Calculations on RuOsSi4 (Cm) with DFT-r2SCAN yield a net spin moment of 0.00 μB/atom. Calculations on Ti3TaN5 (Cmmm) with DFT-r2SCAN yield a net spin moment of 0.00 μB/atom. With DFT-r2SCAN, we obtain for L21 ScPd2Al a net spin moment of 0.00 μB/atom. With DFT-r2SCAN, we obtain for Nb24O25 (P4/mmm) a net spin moment of 0.00 μB/atom. With r²SCAN+rVV10, we obtain for cubic lead titanate (Pm-3m) a net spin moment of 0.00 μB/atom. Calculations on Li2Ag8Pb5Mg5S20 (I-4) with r²SCAN+rVV10 yield a net spin moment of 0.00 μB/atom. Calculations on KNb2N3 (R-3m) with DFT-r2SCAN (remark: the magnetic order is undecided) yield a net spin moment of 0.04 μB/atom. Calculations on bismuth sulfide (Fddd) with r²SCAN+rVV10 yield a net spin moment of 0.00 μB/atom.